V3S2 in I4/mmm
functional: LDA
electronic DOS in a window of about ±0.2 eV centered on the Fermi energy: 0.660 states/eV per atom

Sr2AgIn3 in Cm
functional: HSE06
electronic DOS in a window of about ±0.2 eV centered on the Fermi energy: 0.404 states/eV per atom